Computed values

As dangling bond (backed by two Ga and one As) near the interface of Al2O3 on As-terminated GaAs(001), 1.6 Å into the GaAs from interface 2, the lower As-terminated (001) face of GaAs against Al2O3, total charge 0, reaction: As• + H2 → As-H + H; DFT (r2SCAN) (remark: one path at one site in one model; the bonds that change differ from those named; the released atom ends up bonded, not free; not checked against measurements); energy of the transition state relative to the neutral passivated site alone and a free H atom -2.04 eV; energy of the final state relative to the neutral passivated site alone and a free H atom -2.28 eV